DFT results

crystal & space group & case & functional & mass-weighted displacement ΔQ between charge states +1 and 0 [amu^½ Å] & largest shift in atomic position between the relaxed +1 and 0 charge states [Å] \\
\hline
IGZO & P2/m, #10 & substitutional iridium on the gallium site, ordered-cation model, N↑ − N↓ equivalent to 1 μB at q = +1 and 2 μB at q = 0 & HSE06 & 2.17 & 0.22 \\